Computed values

[PET-OMat-S (machine-learned potential)] Cu₂S₄W, freestanding sheet (remark: without LO-TO splitting): highest optical phonon frequency at Γ = 441 cm-1
[DFT-r2SCAN] MoN₂Ti₃ (space group Imm2, #44), [001] axis strained uniaxially by -1.5%: density of states within about 0.2 eV of the Fermi energy = 0.633 states/eV per atom, total energy per atom referenced to zero strain = 1.312 meV atom⁻¹, uniaxial stress (tension positive) = -2.292 GPa
[DFT (LDA)] N₅Nb₄ (space group I4/m, #87), (100) plane strained biaxially by -3%: density of states within about 0.2 eV of the Fermi energy = 0.220 states/eV per atom
[PET-OMAD-S (machine-learned potential)] AsIn₄N₃ (space group Amm2, #38), (010) plane strained biaxially by -1%: mean atomic volume = 18.1 Å³/atom